formula & system & method & Poisson's ratio (Hill average) & longitudinal speed of sound in a polycrystal [km/s] & transverse speed of sound in a polycrystal [km/s] & elastic Debye temperature [K] \\
\hline
zinc-blende BeTe & -2% [111] uniaxial strain & PBEsol & 0.232 & 4.801 & 2.838 & 335.2 \\